Calculated properties

Q: What does r²SCAN+rVV10 give for Cu₂SnPS₄F in #19?
A: The magnetic moment is 0.00 Bohr magnetons per atom.